Calculated properties

[rev-vdW-DF2] Ta(CH3OH)(CH3O)3(NH)_ad on N-term. ε-TaN(10-11): d_Ta–N of the adsorbed species = 2.03 angstrom